Calculated properties

TiSi2 in Fddd, orthorhombic, S in an interstitial position (S_{i}), another low-energy configuration, substitutional S on the Si sublattice with the ejected Si left off-lattice, S with 5 Ti and 7 Si neighbors and 0.06 Å from the closest Si site of the perfect crystal by r2SCAN meta-GGA (remark: rough, from a coarse k-mesh) => defect relaxation volume 17.1 Å3
a C dangling bond (backed by three Si, a C adatom over a second-layer C) near the interface of nitrided SiO2 on the polar faces of 4H-SiC, 0.5 Å into the amorphous SiO2 from interface 1, the Si face, (0001), of 4H-SiC against nitrided SiO2, total charge +1, reaction: C-H → bare C + H in a nearby bond by HSE06 + transition-state theory with a kT/h prefactor (remark: one path at one site in one model; a route with other bond changes is lower; the bonds that change differ from those named; an end point may not be fully relaxed; more than one step, with one saddle converged; this method missed its lab check) => log10 of the zero-point-energy-corrected forward reaction frequency in Hz (s⁻¹) at 125 °C -17.5, log10 of the zero-point-energy-corrected forward reaction frequency in Hz (s⁻¹) at 400 °C -4.9
loss of one H atom from adsorbed CH2CHCHC to the Al/Ru-terminated RuAl(110) surface, leaving CHCHCHC* and H* by r2SCAN+rVV10//rev-vdW-DF2 (remark: not checked against measurements; the slab's lower magnetic state isn't used) => reaction energy E_rxn, non-interacting separate adsorbates -0.48 eV
the reaction Ni(PF3)* → Ni* + PF3* on Al-terminated Ni2Al3(10-11) by r2SCAN+rVV10//rev-vdW-DF2 (remark: this method puts whole depositions too far uphill; an adsorbate has partly split) => reaction energy E_rxn, non-interacting separate adsorbates 0.12 eV
a-InGaZnO (In:Ga:Zn = 2:1:1), O atom (bonded to 1 In and 3 Zn; 3.26 Å from the defect) at interstitial H (charge -1; as a hydroxyl; nearest metals Ga at 2.2 Å, Zn at 2.3 Å, In at 2.4 Å, In at 3.0 Å and In at 3.0 Å) by r2SCAN meta-GGA (remark: such values missed their lab check; a learned potential made the glass; it may ionize in a larger cell; metals trap two of the electrons, and in HSE06 such forms are almost never as stable as charge +1) => oxygen-17 quadrupolar coupling C_Q 1.63 MHz, asymmetry parameter η of the electric field gradient tensor 0.30
second transition state in the aqueous oxidation of the Si-Ge bond of SiH2-Ge on an edge of a ten-atom cage cut from silicon and capped with H, as on a (100) face, with Si elsewhere (a cluster model of SiGe) by H2O2, 3 further explicit waters, etchant at 1 mol/L, multistep oxidation; at this point: Ge-O forms, Si-Ge breaks, O-O breaks and 2 H transfers by ωB97M-V/SMD//B3LYP-D4 => bond order (Wiberg) of the Si–Ge linkage to the departing fragment 0.64, IAO net charge q(Si) of the central atom 0.62 e, intrinsic atomic orbital (IAO) charge of the departing germanium -0.21 e
an extra Zn atom in amorphous GeO2, charge +1, Fermi level at mid-gap, mean over cells' lowest sites by DD-PBE0 on r2SCAN geometries (remark: not checked against measurements; a learned potential made the glass; charge or spin leaves the guest in some cells; an electronic state is unsure; this method may prefer other sites) => solution energy relative to an isolated Zn atom -1.18 eV
W2N in I4_1/amd, tetragonal, Pd in an interstitial position (Pd_{i}) by optB86b-vdW on r2SCAN geometries (remark: not checked against measurements; the host's order may not be its lowest; a lower, disordered structure isn't counted) => E_sol(Pd) vs. bulk Pd 5.14 eV
a-InGaZnO (In:Ga:Zn = 2:3:1), Zn atom (neighbours O at 1.99, 2.00, 2.04, 2.13 and 2.25 Å; nearest metal Ga at 2.66 Å; 4.32 Å from the defect) at an O vacancy holding one H (charge 0; as H on metal; the missing O was bonded to 1 In, 2 Ga and 1 Zn; nearest metals Ga at 1.8 Å, Ga at 2.2 Å, In at 2.4 Å, Zn at 2.9 Å and Ga at 3.6 Å) by r2SCAN meta-GGA (remark: not checked against measurements; a learned potential made the glass; it may ionize in a larger cell; the isotropic part lacks core polarization; this form is never the stable one in HSE06) => A_iso(⁶⁷Zn) 64.0 MHz, ⁶⁷Zn hyperfine principal value (smallest in magnitude) 58.6 MHz, ⁶⁷Zn hyperfine coupling Ayy (intermediate-magnitude principal value) 60.4 MHz, largest-magnitude principal value of the ⁶⁷Zn hyperfine tensor 72.9 MHz
otherwise H-passivated (110) surface of Si, band of the Si-H stretch of SiH bonded to three Si (4 modes per cell) at the reacting site after the step SiCl4(g) → SiCl3* + Cl* (at two bonded surface atoms (bare Si and bare Si)), A_cell = 1.3 nm² by DFT (PBEsol) (remark: not checked against measurements; the product may have lower forms) => out-of-plane IR intensity per cell 9.2 km/mol
the gas-phase protolysis WO2ClF + HF → WO2F2 + HCl by transition-state theory with Eckart tunneling on ωB97M-V//ωB97X-D3(BJ) (remark: this method missed its lab check on rates) => log10 of the fraction of collisions leading to reaction at 100 °C (high-pressure limit) -8.8, log10 of the fraction of collisions leading to reaction at 200 °C (high-pressure limit) -7.9, log10 of the fraction of collisions leading to reaction at 300 °C (high-pressure limit) -7.3, log10 of the fraction of collisions leading to reaction at 400 °C (high-pressure limit) -6.9
Ti5Si3 in P6_3/mcm, hexagonal, V_Ti–C complex, the lowest of the inequivalent Ti sites, C next to 5 Ti, including the vacancy's formation, C taken from diamond, removed Ti referred to the pure element by PBEsol on rescaled r2SCAN geometries (remark: not checked against measurements; a site further from the vacancy may bind it more) => energy of solution ΔE_sol (ZPE not included) 2.52 eV
monoclinic HfO2 in P2_1/c, monoclinic, pair made of Sr substituting for Hf and Nb substituting for Hf (SrHf–NbHf), charge -1, atom: Nb with 7 O at 1.87 to 2.29 Å, part of the defect by r2SCAN meta-GGA => ground-state partial charge on niobium from Bader analysis 2.80 e
GaSb in F-43m, cubic, O_i at the Sb-terminated core of the 90° Shockley partial, Burgers vector 1/6⟨112⟩, line along ⟨110⟩, glide plane (111), core structure: glide set, with the double-period reconstruction, one defect per 17.3 Å of line by HSE06 on r2SCAN geometries (remark: the same calculation in r2SCAN missed its lab check in Si; an electronic state is unsure) => segregation energy to the dislocation with EF at VBM + 0.1 eV, sign chosen so that positive means attraction 0.72 eV, segregation energy to the dislocation with EF at VBM + 0.58 eV, sign chosen so that positive means attraction 0.92 eV
MgZnO2:Nb (space group Pmc2₁) with Nb substituting 6.25% of Zn, [Nb_Zn] = 1.3×10²¹ cm⁻³, ordered alloy, periodically repeated neutral dopants, lattice constants fixed at the undoped r2SCAN values, no SOC by r2SCAN meta-GGA (remark: the same calculation in HSE06 missed its lab check) => computed change in the gap between the host-like VBM and CBM on doping 0.028 eV
alpha-Al2O3 in R-3c, Ca on Al's site next to Zr on Al's site, charge -1, spin 1/2, about C3 symmetry, nucleus: Al with 6 O at 1.81 to 2.00 Å, 2.89 Å from the atom with the most spin, mean of 3 alike by HSE06 hybrid DFT (remark: the isotropic part lacks core polarization) => smallest-magnitude principal value of the ²⁷Al hyperfine tensor 5.59 MHz, aluminum-27 A-tensor principal value ranked second by magnitude 5.77 MHz, largest-magnitude principal value of the ²⁷Al hyperfine tensor 7.24 MHz
Ta at the Σ7(111) twist GB in fcc Cu, Γ = 1/1.16 atoms/nm² by r2SCAN meta-GGA (remark: only its sign was checked against measurements) => free-surface minus interface segregation energy per solute atom (Rice-Wang, negative = embrittling), with the most stable site on either fracture surface 0.08 eV, ΔW_sep (solute at its lowest-energy fracture-surface site) 0.01 J/m²
reaction Ir(Me-amd)(CO)2* → Ir(Me-amd)(CO)* + CO* on Ir(111) precovered with 23.0 B per nm², 1.61 nm² cell, Me-amd: N,N'-dimethylacetamidinate by r2SCAN+rVV10//rev-vdW-DF2 (remark: the same calculation in rev-vdW-DF2 missed its lab check on clean surfaces' barriers; the layer has a lower arrangement that the search missed; the surface itself rearranges; the search may have missed a lower arrangement of the layer; the path may rise further; only an estimate, as no saddle converged) => transition-state energy relative to the gas-phase reactant -3.50 eV
zinc-blende GaAs in F-43m, Si on As's site next to Zn on Ga's site, charge -1, spin 1/2, about C3v symmetry, nucleus: Ga with 4 As at 2.45 to 2.46 Å, 6.14 Å from the atom with the most spin, mean of 3 alike by r2SCAN on HSE06 geometries => local spin population from Voronoi analysis 0.008 electrons
gas-phase reaction Hf(CH3O)3Cp + cyclo[NHSiH2NHSiH2] → Hf(NHSiH2NHSiH2OCH3)(CH3O)2Cp, second reactant: a molecular model of a silazane ring of two Si; surface modeled: silicon nitride by collision-limit rate theory on PW6B95-D3(BJ)//ωB97X-D3(BJ) (remark: not checked against measurements; no saddle was found, and the real rate may be far lower; the new group bends back onto the metal, which a surface may not allow; a structure keeps a stray imaginary mode; a second search found a slower path, over a saddle) => base-10 logarithm of an upper limit to the limiting high-pressure rate constant k∞ in cm³ molecule⁻¹ s⁻¹ at 100 °C -9.6, base-10 logarithm of an upper limit to the limiting high-pressure rate constant k∞ in cm³ molecule⁻¹ s⁻¹ at 200 °C -9.5, base-10 logarithm of an upper limit to the limiting high-pressure rate constant k∞ in cm³ molecule⁻¹ s⁻¹ at 300 °C -9.5, base-10 logarithm of an upper limit to the limiting high-pressure rate constant k∞ in cm³ molecule⁻¹ s⁻¹ at 400 °C -9.5
amorphous In-Ga-O with In:Ga = 1:5, O atom (bonded to 1 In and 2 Ga; 3.67 Å from the defect) at an O vacancy holding one H (charge +1; as H on metal; the missing O was bonded to 3 Ga; nearest metals Ga at 2.0 Å, Ga at 2.1 Å, Ga at 2.2 Å, In at 3.5 Å and In at 3.7 Å) by HSE06 on r2SCAN geometries (remark: such values missed their lab check; a learned potential made the glass) => oxygen-17 quadrupolar coupling C_Q 5.65 MHz
vacant Si site near the boundary between HfO2 and a Si(001) substrate, 4.6 Å into the Si from interface 2, the lower (001) face of Si against HfO2, at a site bonded to 4 Si, Fermi level at the VBM of Si, against Si by HISS (remark: one site in one model; the defect moves or rebonds away from this site; not converged with the cell's size; not checked against measurements) => E^f (q = -2) 6.39 eV
molecule of O2 occupying an interstice of a low-density amorphous InGaZnO4 network (mass density 5.53 g/cm³), mean over sites next to voids by HSE06 (relaxed in HSE06) (remark: a learned potential made the glass; not checked against measurements; it may sooner change its charge at most sites; a lower hop is often missed; one hop doesn't show how mobile it is) => smallest site-to-site hopping barrier of O2 (one hop, charge 0) 1.61 eV
zinc-blende SiC (3C, F-43m) with 6.25% V substitution on the Si sublattice (3.0×10²¹ dopants/cm³), neutral impurities periodically arranged on sites of -42m symmetry, cell dimensions from r2SCAN for the undoped crystal by r2SCAN meta-GGA (remark: not checked against measurements; another form is close in energy, and other methods may prefer it) => average bond length around V 1.965 Å, distance of V from the ideal lattice position 0.00 Å, total moment μ_tot per dopant 1 μ_B, avg. NN bond length of the replaced host atom (undoped) 1.887 Å, average relative change in lattice parameter for an unconstrained cell 0.394 %, linear lattice strain per unit dopant concentration 1.30 Å3
Ti2AlN in P63/mmc, MAX-phase structure, in tension along [0001], other stresses relaxed by r2SCAN meta-GGA => length of the most stretched Ti–Al bond at 0% tensile strain 2.822 Å, length of the most stretched Ti–Al bond at 1% tensile strain 2.841 Å, length of the most stretched Ti–Al bond at 2.5% tensile strain 2.870 Å, length of the most stretched Ti–Al bond at 5% tensile strain 2.920 Å, length of the most stretched Ti–Al bond at 7.5% tensile strain 2.975 Å, length of the most stretched Ti–Al bond at 10% tensile strain 3.033 Å
(101)-oriented α-cristobalite SiO2 with a single-silanol surface concentration of 4.9 × 10¹⁴ cm⁻², Hf atom (in C2H7Cl2HfN2; bonded to 2 N and 2 Cl, and to 2 O of the surface) of the adsorbed product of the step O-HfCl3* + Me2NNH2 → O-HfCl2(NHNMe2)* + HCl (earlier: HfCl4 binds at O-H and loses Cl as HCl), surface concentration Γ = 0.61 nm⁻² by HSE06 ΔSCF on r2SCAN+rVV10 geometries (remark: its lab check passed, but had no case like this; its calibration, in a metal, may not carry over; the product may have lower forms; less sure for a transition metal in a compound) => Hf 4f7/2 core-level binding energy (CLBE, from the surface's pre-adsorption vacuum level, aligned to one measured peak) 22.34 eV
complex between the products Ga(CH2)(CH3)2 and OH of the gas-phase Ga(CH3)3 + O abstraction reaction, triplet spin state by r2SCAN-D4//ωB97X-D3(BJ) (remark: not checked against measurements) => enthalpy change from the free reactants at 298 K -202.1 kJ mol⁻¹
tetragonal (P42/nmc) HfO2 co-doped with 6.25 at.% Al and 6.25 at.% Ta (cation basis), -2% biaxial strain relative to the polar phase's (001) plane, lowest-energy orientation for this phase, one Hf28Al2Ta2O64 SQS cell by HSE06 on r2SCAN+rVV10 geometries (remark: not checked against measurements; the tetragonal cell is distorted, and is tetragonal only on average) => energy of the highest filled state with respect to the polar Pca2_1 film's, with the anions as the alignment reference -0.16 eV, CBM relative to the polar Pca21 film's CBM, anion-aligned -0.09 eV
a-InGaZnO (In:Ga:Zn = 1:4:1), 102 O atoms, melt-quench model no. 5, without defects by r2SCAN meta-GGA (remark: not checked against measurements; a learned potential made the glass) => one-sigma scatter of initial-state 1s BE shifts among O atoms 0.45 eV, initial-state min(EB) − ⟨EB⟩ for O 1s -0.84 eV, maximum initial-state O 1s CLS (site BE minus the atoms' mean BE) 1.21 eV
amorphous In-Ga-Zn oxide (In:Ga:Zn = 1:1:4), In atom (with a share of the trapped electrons; neighbours O at 2.08, 2.15, 2.24, 2.41 and 2.48 Å; nearest metal Ga at 2.58 Å; 1.77 Å from the defect) at an O vacancy with one H 4.2 Å away (charge -1; as H on metal; the missing O was bonded to 1 In and 3 Zn; the metals nearest to the vacant site are Ga at 1.5 Å, In at 1.8 Å, Zn at 2.5 Å, Zn at 2.6 Å and Zn at 3.3 Å) by LAK on r2SCAN geometries (remark: such values missed their lab check, which had only other elements; a learned potential made the glass; metals trap two of the electrons, and in HSE06 such forms are almost never as stable as charge +1) => ¹¹⁵In C_Q 340 MHz, asymmetry parameter η of the electric field gradient tensor 0.89
ferroelectric Pca2_1 Hf0.5Zr0.5O2(001) film sandwiched between N-terminated TiN(111) electrodes under short-circuit conditions, 8 cation planes thick, ordered alloy, rock-salt TiN strained to fit the film, abrupt single-domain model, polarization counted from cubic fluorite, with 1 O removed for each outermost cation at its top interface, polarized away from the top interface by LDA on r2SCAN+rVV10 geometries (remark: not checked against measurements) => normal component of the electric field within the film (negative if directed against the polarisation) 11.4 MV/cm
the aqueous cleavage of the Si-O bond of Si(OH)3-OAl(OH)3⁻ (a cluster model of a silicate of Al) by water (helped by H3PO4), 3 further explicit waters, etchant at 1 mol/L, associative path by PBE0-D3(BJ)/SMD//B3LYP-D4 (remark: this method missed its lab check; the change with temperature is unreliable; the metal has fewer neighbors than in many solids, so may react far more easily than its film; the metal may hold too few waters; forms with a further bridge, which can be much lower, were left out) => log10 of the Eyring rate constant per bond (s⁻¹) at 80 °C and 1 M etchant 2.9, log10 of the Eyring rate constant per bond (s⁻¹) at 160 °C and 1 M etchant 2.9